DFT results

RbGaSbH (P3m1) by r²SCAN+rVV10 -> constant-volume specific heat capacity at 298 K 0.284 kJ/(kg K)
Ga$_2$Si$_2$O$_7$ (P2$_1$/c, no. 14) by r²SCAN -> constant-volume specific heat capacity at 298 K 0.582 kJ/(kg K)
Sr5Ag2O8 (I4/mmm) by r²SCAN -> constant-volume specific heat capacity at 298 K 0.407 kJ/(kg K)
Ag$_2$MgP$_2$S$_6$ (C2/c, no. 15) by r²SCAN+rVV10 -> constant-volume specific heat capacity at 298 K 0.478 kJ/(kg K)
HfSe$_2$ (R$\bar{3}$m, no. 166) by r²SCAN+rVV10 -> constant-volume specific heat capacity at 298 K 0.213 kJ/(kg K)
CuBSeS (Cc, no. 9) by r²SCAN -> constant-volume specific heat capacity at 298 K 0.440 kJ/(kg K)
CdZn2O3 (Cc) by r²SCAN -> constant-volume specific heat capacity at 298 K 0.420 kJ/(kg K)
Tb4N2Se3 (C2/m) by r²SCAN -> constant-volume specific heat capacity at 298 K 0.223 kJ/(kg K)
VSb$_2$Se$_4$ (C2/m, no. 12) by r²SCAN+rVV10 -> constant-volume specific heat capacity at 298 K 0.275 kJ/(kg K)
Sn4SeS3 (Pm) by r²SCAN+rVV10 -> constant-volume specific heat capacity at 298 K 0.293 kJ/(kg K)
CuAlGeS4 (I-4) by r²SCAN -> constant-volume specific heat capacity at 298 K 0.522 kJ/(kg K)
MgAl$_2$Se$_4$ (I$\bar{4}$2m, no. 121) by r²SCAN+rVV10 -> constant-volume specific heat capacity at 298 K 0.399 kJ/(kg K)
CaSnO3 (Cmcm) by r²SCAN -> constant-volume specific heat capacity at 298 K 0.471 kJ/(kg K)
LaAuO$_2$ (Immm, no. 71) by r²SCAN -> constant-volume specific heat capacity at 298 K 0.231 kJ/(kg K)
LaYIn2Se4 (P2/m) by r²SCAN+rVV10 -> constant-volume specific heat capacity at 298 K 0.252 kJ/(kg K)
AgZnF5 (P-1) by r²SCAN -> constant-volume specific heat capacity at 298 K 0.556 kJ/(kg K)
Na2PtS2 (Cmc21) by r²SCAN -> constant-volume specific heat capacity at 298 K 0.378 kJ/(kg K)
SrCo4O8 (C2/m) by r²SCAN+U -> constant-volume specific heat capacity at 298 K 0.498 kJ/(kg K)
hexagonal CdTe by r²SCAN+rVV10 -> constant-volume specific heat capacity at 298 K 0.203 kJ/(kg K)
α-quartz-type GaAsO$_4$ by r²SCAN -> constant-volume specific heat capacity at 298 K 0.505 kJ/(kg K)
SrTiN2 (P4/nmm) by r²SCAN -> constant-volume specific heat capacity at 298 K 0.471 kJ/(kg K)
Cu$_3$(PO$_4$)F$_3$ (R3, no. 146) by r²SCAN -> constant-volume specific heat capacity at 298 K 0.598 kJ/(kg K)
HfZr$_2$Ni$_4$Sb$_4$ (I$\bar{4}$2m, no. 121) by r²SCAN -> constant-volume specific heat capacity at 298 K 0.238 kJ/(kg K)
Cs2KMnF6 (I4/mmm) by r²SCAN+U -> constant-volume specific heat capacity at 298 K 0.474 kJ/(kg K)